[r2SCAN] oxygen-vacancy–hydrogen complex near the interface of an amorphous Hf0.5Zr0.5O2 film on amorphous SiO2, z = 1.2 Å into amorphous Hf0.5Zr0.5O2, with z = 0 at interface 1 (remark: one site in one model; shallow levels aren't counted; the passivant doesn't stay bonded at the defect; includes a wider rearrangement of the stack): stable charge with the Fermi level at the VBM of amorphous Hf0.5Zr0.5O2 = 3 e, stable charge with the Fermi level at the CBM of amorphous Hf0.5Zr0.5O2 = 1 e